compound & symmetry & system & method & remark & result \\
\hline
C$_3$GePb$_3$Sn & R3m, no. 160 & - & GGA-PBE & - & volume 22.2 Å³ per atom \\
CuGe$_2$O$_6$Sn$_3$ & P4mm, no. 99 & - & HSE & doubtful: a missing or small moment may come from starting with too little spin, or none & calculated band-gap energy 0.00 eV \\
Sn$_7$Zn$_5$ & I4mm, no. 107 & - & vdW-DF & - & volume 26.1 Å³ per atom \\
S$_4$SnV & P$\bar{3}$m1, no. 164 & uniaxial strain ε = +1% along [1$\bar{1}$00] & PBE+D3(BJ) & - & unit-cell parameter a 3.497 Å; lattice parameter c 11.22 Å; ρ 4.187 g cm⁻³; mean nearest-neighbour distance 2.470 Å; minimum first-shell coordination distance d$_{min}$ of S 2.407 Å; d$_{max}$ from S to its first coordination shell 2.540 Å \\
Al$_8$AsPSb$_6$ & Amm2, no. 38 & applied [001]–[100] shear of +5.4% & HSE & - & calculated band-gap energy 1.36 eV \\
AsGa$_2$P & P$\bar{4}$m2, no. 115 & +1% (100) biaxial strain & GGA-PBEsol & doubtful & orientationally averaged electronic relative permittivity ε$_r$,∞ 12.32; long-wavelength refractive index n$_∞$ averaged over polarisation directions 3.510 \\
Heusler Co$_2$FeIn & Fm$\bar{3}$m, no. 225 & +3% (001) biaxial strain & GGA-PBEsol & doubtful & electronic density of states near the Fermi level (within about 0.2 eV) 0.386 states/eV per atom; spin polarization near E$_F$ 10.69 % \\
O$_5$WZr & I4mm, no. 107 & - & DFT-LDA & - & ρ 4.377 g cm⁻³; mean nearest-neighbour distance 1.864 Å; unit-cell parameter a 5.272 Å; lattice parameter c 9.694 Å; mean distance between the zirconium site and the 5 closest atoms 2.010 Å \\
Cl$_3$CsTi & P6$_3$/mmc, no. 194 & -1.5% (0001) biaxial strain & GGA-PBE & - & ε$_{zz}$ (z normal to the (0001) plane) 0.608 % \\
Cd$_8$STe$_7$ & Pmmm, no. 47 & - & GGA-PBEsol & - & E$_f$ -0.27 eV atom⁻¹ \\
Sb4P3As & Amm2 & on the lattice of In4P3As & GGA-PBE & - & electronic density of states near the Fermi level (within about 0.2 eV) 0.449 states/eV per atom \\
MoS$_6$Se$_2$W$_3$ & Cm, no. 8 & uniaxial strain ε = +0.8% along [001] & GFN1-xTB (tight binding) & - & calculated direct gap E$_g$,dir 1.883 eV \\